Computed values

Li2Cu2SeTe (space group P4mm, no. 99), neutral tellurium-on-selenium antisite defect, relative to the pure elements, supercell of 24 atoms by optB88-vdW → formation energy 0.5 eV
InGa2As3 (space group P3m1), neutral F interstitial, 24-atom cell, from the pure elements by PET-MAD-S 1.6 (machine-learned potential) → formation energy -2.4 eV